Simulation summary

Ca2 Cu1 (space group C2/m) | r²SCAN | interband ε2 (0.5 eV) 79 | interband ε2 (0.75 eV) 52 | interband ε2 (1 eV) 27 | interband ε2 (1.25 eV) 15 | interband ε2 (1.5 eV) 9.9 | interband ε2 (2 eV) 5.3
Ag1 In1 Mg1 Sc1 (space group F-43m) | r²SCAN | interband ε2 (0.5 eV) 16 | interband ε2 (0.75 eV) 18 | interband ε2 (1 eV) 34 | interband ε2 (1.25 eV) 32 | interband ε2 (1.5 eV) 18 | interband ε2 (2 eV) 13
Bi4 Ga1 In6 (space group P-6m2) | r²SCAN+rVV10 | interband ε2 (0.5 eV) 168 | interband ε2 (0.75 eV) 156 | interband ε2 (1 eV) 98 | interband ε2 (1.25 eV) 65 | interband ε2 (1.5 eV) 42 | interband ε2 (2 eV) 23
Ba1 La1 Ni1 O4 (space group I4mm) | r²SCAN+U | interband ε2 (3 eV) 1.4 | interband ε2 (5 eV) 1.2
La2 Pt5 Si1 (space group Imm2) | r²SCAN | interband ε2 (0.5 eV) 31 | interband ε2 (0.75 eV) 35 | interband ε2 (1 eV) 35 | interband ε2 (1.25 eV) 36 | interband ε2 (1.5 eV) 26 | interband ε2 (2 eV) 17
As2 Ca1 Pb2 (space group R-3m) | r²SCAN+rVV10 | interband ε2 (3 eV) 26 | interband ε2 (5 eV) 6.3
Al1 Pu3 (space group Pm-3m) | r²SCAN | interband ε2 (0.5 eV) 36 | interband ε2 (0.75 eV) 46 | interband ε2 (1 eV) 47 | interband ε2 (1.25 eV) 35 | interband ε2 (1.5 eV) 36 | interband ε2 (2 eV) 26
Al9 Hf2 Ir3 (space group Cmcm) | r²SCAN | interband ε2 (3 eV) 21 | interband ε2 (5 eV) 11
Pt4 Si3 Sn1 Y2 (space group P-4m2) | r²SCAN | interband ε2 (3 eV) 10 | interband ε2 (5 eV) 8.8
Al1 Hf5 (space group Cmmm) | r²SCAN | interband ε2 (3 eV) 14 | interband ε2 (5 eV) 9.4
Al1 Mn1 V1 (space group I4mm) | r²SCAN | interband ε2 (3 eV) 19 | interband ε2 (5 eV) 8.5
Ir9 Pt1 W2 (space group P4/mmm) | r²SCAN | interband ε2 (3 eV) 27 | interband ε2 (5 eV) 10
Ga9 Sr5 (space group R-3m) | r²SCAN | interband ε2 (0.5 eV) 40 | interband ε2 (0.75 eV) 48 | interband ε2 (1 eV) 41 | interband ε2 (1.25 eV) 36 | interband ε2 (1.5 eV) 28 | interband ε2 (2 eV) 23
Co1 Cu1 Sc2 (space group Fm-3m) | r²SCAN | interband ε2 (0.5 eV) 73 | interband ε2 (0.75 eV) 44 | interband ε2 (1 eV) 26 | interband ε2 (1.25 eV) 20 | interband ε2 (1.5 eV) 17 | interband ε2 (2 eV) 18
Ga1 Mo1 Ru2 (space group P4/mmm) | r²SCAN | interband ε2 (0.5 eV) 19 | interband ε2 (0.75 eV) 17 | interband ε2 (1 eV) 13 | interband ε2 (1.25 eV) 24 | interband ε2 (1.5 eV) 38 | interband ε2 (2 eV) 30
Cu6 Ga1 Sn1 (space group Pmm2) | r²SCAN | interband ε2 (0.5 eV) 66 | interband ε2 (0.75 eV) 23 | interband ε2 (1 eV) 9.4 | interband ε2 (1.25 eV) 5.1 | interband ε2 (1.5 eV) 3.5 | interband ε2 (2 eV) 3.7